amorphous SiO2 with 4.1 OH per nm², reaction O-[C4H12NSi]* + MoOCl4 → O-MoCl4(O[C4H12NSi])* at a full inhibitor layer of bis(dimethylamino)dimethylsilane (bound by SiMe2(NMe2)2 + H* → SiC4H12N* + C2H7N; 2.1 per nm²), less one molecule per cell,, 1.45 nm² cell by optB88-vdW//r2SCAN+rVV10 (remark: not checked against measurements; one patch of a glass that a learned potential made; the adsorbed precursor is ionized, so this holds only at about one per cell; the reference layer relaxed to a lower form; the slab has a lower form) => activation barrier (from the adsorbed state) 2.34 eV
adsorbate-free Si(100)-p(2×2), buckled dimers, etch step CF4(g) → CF3 (on 1 Si) + F (on 1 Si) (CF4 breaking its C-F bond), lateral cell area of 1.18 nm² by r2SCAN+rVV10 (remark: not checked against measurements; a lower path may exist) => activation barrier (from the adsorbed state) 1.09 eV, transition-state energy (relative to the separated reactants) 0.89 eV, reverse barrier 3.94 eV, overall barrier (largest rise from any state to a later one) 1.09 eV